According to r2SCAN, TaNbPdPt [#99] has an imaginary dielectric function ε2 (interband only) at 3 eV of 22 and an imaginary dielectric function ε2 (interband only) at 5 eV of 14.
According to r2SCAN+rVV10, Ba2SbTe5 [I4mm] has an imaginary dielectric function ε2 (interband only) at 0.5 eV of 24, an imaginary dielectric function ε2 (interband only) at 0.75 eV of 16, an imaginary dielectric function ε2 (interband only) at 1 eV of 12, an imaginary dielectric function ε2 (interband only) at 1.25 eV of 7.8, an imaginary dielectric function ε2 (interband only) at 1.5 eV of 7.0 and an imaginary dielectric function ε2 (interband only) at 2 eV of 5.5.
At the r2SCAN level, Pt2InGe2 [#12] shows an imaginary dielectric function ε2 (interband only) at 0.5 eV of 20, an imaginary dielectric function ε2 (interband only) at 0.75 eV of 21, an imaginary dielectric function ε2 (interband only) at 1 eV of 24, an imaginary dielectric function ε2 (interband only) at 1.25 eV of 20, an imaginary dielectric function ε2 (interband only) at 1.5 eV of 21 and an imaginary dielectric function ε2 (interband only) at 2 eV of 25.
At the r2SCAN level, Ti2Co2CuAl5 [P4/mbm] shows an imaginary dielectric function ε2 (interband only) at 3 eV of 19 and an imaginary dielectric function ε2 (interband only) at 5 eV of 9.6.
At the r2SCAN level, Ba2Au3GaAl4 [#115] shows an imaginary dielectric function ε2 (interband only) at 3 eV of 9.5 and an imaginary dielectric function ε2 (interband only) at 5 eV of 6.0.
At the r2SCAN level, Sr2Mg5Zn4 [#12] shows an imaginary dielectric function ε2 (interband only) at 0.5 eV of 92, an imaginary dielectric function ε2 (interband only) at 0.75 eV of 50, an imaginary dielectric function ε2 (interband only) at 1 eV of 32, an imaginary dielectric function ε2 (interband only) at 1.25 eV of 24, an imaginary dielectric function ε2 (interband only) at 1.5 eV of 21 and an imaginary dielectric function ε2 (interband only) at 2 eV of 14.
According to r2SCAN, Ca3Mg2Ag3 [#193] has an imaginary dielectric function ε2 (interband only) at 0.5 eV of 95, an imaginary dielectric function ε2 (interband only) at 0.75 eV of 59, an imaginary dielectric function ε2 (interband only) at 1 eV of 34, an imaginary dielectric function ε2 (interband only) at 1.25 eV of 21, an imaginary dielectric function ε2 (interband only) at 1.5 eV of 13 and an imaginary dielectric function ε2 (interband only) at 2 eV of 9.1.
At the r2SCAN level, MgCuAu6 [#123] shows an imaginary dielectric function ε2 (interband only) at 0.5 eV of 97, an imaginary dielectric function ε2 (interband only) at 0.75 eV of 29, an imaginary dielectric function ε2 (interband only) at 1 eV of 13, an imaginary dielectric function ε2 (interband only) at 1.25 eV of 7.9, an imaginary dielectric function ε2 (interband only) at 1.5 eV of 5.3 and an imaginary dielectric function ε2 (interband only) at 2 eV of 3.1.